Calculated properties

ZrSiN₂F₂(010) surface (space group Fdd2, No. 43), 4.9 Å film
functional: GGA-PBEsol
surface formation energy: 1.00 J/m^2

ZnSnAsSb(112̄0) surface (space group R3m, No. 160), 4.3 Å film
functional: PET-MAD-S 1.6 (machine-learned potential)
surface formation energy: 0.48 J/m^2

TaMo₄(0001) surface (space group R3̄m, No. 166), 9.1 Å film
functional: SCAN
remark: doubtful: it includes the strain energy of another functional's geometry
surface formation energy: 3.02 J/m^2

NaCO2 (space group P21/c), (001) surface, 15.6 Å film
functional: GGA-PBEsol
surface formation energy: 1.76 J/m^2

ordered NiGe₀.₅Si₀.₅(010) surface (space group Pmc2₁, No. 26), 16.9 Å film
functional: optB86b-vdW
remark: doubtful: it includes the strain energy of another functional's geometry
surface formation energy: 2.23 J/m^2

ZrVC2 (space group R-3m), (10-10) surface, 5.4 Å film
functional: MACE-MPA-0 (machine-learned potential)
surface formation energy: 2.84 J/m^2

AgInSe₂(100) surface (space group P4/nmm, No. 129), 3.9 Å film
functional: PBEsol+D3(BJ)
remark: doubtful: it includes the strain energy of another functional's geometry
surface formation energy: 0.57 J/m^2

B₃NP₂(100) surface (space group Imm2, No. 44), 7.5 Å film
functional: SCAN
remark: doubtful: it includes the strain energy of another functional's geometry
surface formation energy: 1.25 J/m^2